Simulation summary

| Compound | Symmetry | System | Functional | Spin-up minus spin-down electron count in the atom's Voronoi cell [electrons] |
|---|---|---|---|---|
| monoclinic HfO2 | P21/c | In on Hf's site next to interstitial Li, charge +1, spin 1/2, about C1 symmetry, nucleus: Hf with 7 O at 2.05 to 2.24 Å, 3.56 Å from the atom with the most spin | r2SCAN on HSE06 geometries | -0.006 |